At the r2SCAN+U level, eskolaite (chromia) shows a highest phonon frequency of 711 cm-1, a highest longitudinal phonon frequency at gamma of 704 cm-1, a mean phonon frequency of 427 cm-1, a Debye temperature of the mean phonon frequency of 819 K, a widest phonon gap of 39 cm-1 and a zero point energy of 79.4 meV/atom. Measurements on Cr2O3 (R-3c) find a Debye temperature of 600 K (measured at about half the Debye temperature).